First-principles data

At the HSE06+D3(BJ)//r2SCAN+rVV10 level, a single Bi adatom on bare InP(110) (unreacted with the surface) (remark: the same calculation in r2SCAN+rVV10 missed its lab check) shows an E_bind vs. free atom (> 0 if bound) of 2.07 eV.
At the HSE06+D3(BJ)//r2SCAN+rVV10 level, a single Mn adatom on bare β-Si3N4(0001) (unreacted with the surface) (remark: the same calculation in r2SCAN+rVV10 missed its lab check; the surface is metastable, as it has a lower form) shows an E_bind vs. free atom (> 0 if bound) of 4.15 eV.
According to RPBE, a single In adatom on bare C54-TiSi2(001) (before reaction with the surface) (remark: the same calculation in r2SCAN+rVV10 missed its lab check; rests on an intact structure that is metastable against reacting with the surface; the thin slab distorts; the surface is metastable, as it has a lower form) has an E_bind vs. free atom (> 0 if bound) of 1.91 eV.
At the DFT (PBEsol) level, an isolated Fe adatom on α-cristobalite SiO₂ (101) at 4.9 F per nm² (before reaction with the surface) (remark: the same calculation in r2SCAN+rVV10 missed its lab check) shows an E_bind vs. free atom (> 0 if bound) of 0.09 eV.